Simulation summary

## Al(N(CH3)2)(acac) adsorbed on Al/Rh-terminated RhAl(110), acac: acetylacetonate
rev-vdW-DF2 results
remark: this method missed its lab check
formation energy with Al(s), CH$_{4}$(g), H$_{2}$O(g), NH$_{3}$(g) and H$_{2}$(g) as reference species: 2.78 eV